Simulation summary

According to scalar-relativistic MP2, an isolated neutral Rh–Pt atom pair (for the lowest-energy unrestricted determinant found) (remark: unlike r2SCAN's) has a net number of unpaired spins at a separation of 1.3 Å of 1 and a net number of unpaired spins at a separation of 2 Å of 1.
At the scalar-relativistic MP2 level, an isolated neutral Fe–Cu atom pair (for the lowest-energy unrestricted determinant found) (remark: less sure, as one determinant describes the pair poorly; unlike r2SCAN's) shows a net number of unpaired spins at a separation of 1 Å of 1.
At the scalar-relativistic r²SCAN level, an isolated pair of neutral In and Te atoms (lowest electronic state found, spin-unrestricted) shows a net number of unpaired spins at a separation of 0.35 Å of 1, a net number of unpaired spins at a separation of 0.4 Å of 1, a net number of unpaired spins at a separation of 0.45 Å of 1, a net number of unpaired spins at a separation of 0.5 Å of 1, a net number of unpaired spins at a separation of 0.6 Å of 3 and a net number of unpaired spins at a separation of 0.7 Å of 3.
At the scalar-relativistic r²SCAN level, an isolated neutral N–Br atom pair (for the lowest-energy unrestricted determinant found) shows a net number of unpaired spins at a separation of 1 Å of 2, a net number of unpaired spins at a separation of 1.1 Å of 2, a net number of unpaired spins at a separation of 1.2 Å of 2, a net number of unpaired spins at a separation of 1.3 Å of 2, a net number of unpaired spins at a separation of 1.4 Å of 2 and a net number of unpaired spins at a separation of 1.5 Å of 2.
At the scalar-relativistic Hartree-Fock level, an isolated pair of neutral Mo and In atoms (lowest electronic state found, spin-unrestricted) (remark: unlike r2SCAN's) shows a net number of unpaired spins at a separation of 0.35 Å of 5, a net number of unpaired spins at a separation of 0.45 Å of 5, a net number of unpaired spins at a separation of 0.7 Å of 3, a net number of unpaired spins at a separation of 0.8 Å of 3, a net number of unpaired spins at a separation of 0.9 Å of 3 and a net number of unpaired spins at a separation of 1 Å of 3.
At the scalar-relativistic r²SCAN level, an isolated neutral Mn–Cs atom pair (for the lowest-energy unrestricted determinant found) (remark: spin-contaminated, so the true ground state's may differ) shows a net number of unpaired spins at a separation of 1.5 Å of 0.00, a net number of unpaired spins at a separation of 1.6 Å of 0.00, a net number of unpaired spins at a separation of 1.8 Å of 2, a net number of unpaired spins at a separation of 2.2 Å of 4, a net number of unpaired spins at a separation of 2.4 Å of 4 and a net number of unpaired spins at a separation of 2.6 Å of 4.
According to scalar-relativistic r²SCAN, an isolated neutral Cd–Sn atom pair (for the lowest-energy unrestricted determinant found) has a net number of unpaired spins at a separation of 2.6 Å of 2.
At the scalar-relativistic ωB97M-V level, an isolated neutral C–Kr atom pair (for the lowest-energy unrestricted determinant found) (remark: unlike r2SCAN's) shows a net number of unpaired spins at a separation of 0.3 Å of 0.00, a net number of unpaired spins at a separation of 0.4 Å of 2, a net number of unpaired spins at a separation of 0.45 Å of 0.00 and a net number of unpaired spins at a separation of 0.5 Å of 0.00.
According to scalar-relativistic ωB97M-V, an isolated neutral Ni–Rb atom pair (for the lowest-energy unrestricted determinant found) (remark: unlike r2SCAN's) has a net number of unpaired spins at a separation of 0.4 Å of 1.
At the scalar-relativistic LDA level, an isolated neutral Co–Rh atom pair (for the lowest-energy unrestricted determinant found) (remark: unlike r2SCAN's) shows a net number of unpaired spins at a separation of 1.6 Å of 2.
At the scalar-relativistic r²SCAN level, an isolated neutral In–Ta atom pair (for the lowest-energy unrestricted determinant found) (remark: spin-contaminated, so the true ground state's may differ) shows a net number of unpaired spins at a separation of 0.4 Å of 2.
At the scalar-relativistic LDA level, an isolated neutral Ni–As atom pair (for the lowest-energy unrestricted determinant found) (remark: unlike r2SCAN's) shows a net number of unpaired spins at a separation of 0.45 Å of 1, a net number of unpaired spins at a separation of 1.3 Å of 1 and a net number of unpaired spins at a separation of 2 Å of 1.
According to scalar-relativistic r²SCAN, an isolated neutral S–Ir atom pair (for the lowest-energy unrestricted determinant found) has a net number of unpaired spins at a separation of 1.3 Å of 1, a net number of unpaired spins at a separation of 1.4 Å of 1, a net number of unpaired spins at a separation of 1.5 Å of 1, a net number of unpaired spins at a separation of 1.6 Å of 1, a net number of unpaired spins at a separation of 1.8 Å of 3 and a net number of unpaired spins at a separation of 2 Å of 3.
According to scalar-relativistic r²SCAN, an isolated neutral B–F atom pair (for the lowest-energy unrestricted determinant found) has a net number of unpaired spins at a separation of 0.25 Å of 2, a net number of unpaired spins at a separation of 0.3 Å of 2, a net number of unpaired spins at a separation of 0.35 Å of 2, a net number of unpaired spins at a separation of 0.45 Å of 0.00, a net number of unpaired spins at a separation of 0.5 Å of 0.00 and a net number of unpaired spins at a separation of 0.6 Å of 0.00.
At the scalar-relativistic LDA level, an isolated neutral Ne–Ru atom pair (for the lowest-energy unrestricted determinant found) (remark: unlike r2SCAN's) shows a net number of unpaired spins at a separation of 0.3 Å of 0.00, a net number of unpaired spins at a separation of 0.35 Å of 0.00 and a net number of unpaired spins at a separation of 1.8 Å of 2.
According to scalar-relativistic LDA, an isolated neutral Tc–Te atom pair (for the lowest-energy unrestricted determinant found) (remark: unlike r2SCAN's) has a net number of unpaired spins at a separation of 1.2 Å of 1 and a net number of unpaired spins at a separation of 1.8 Å of 1.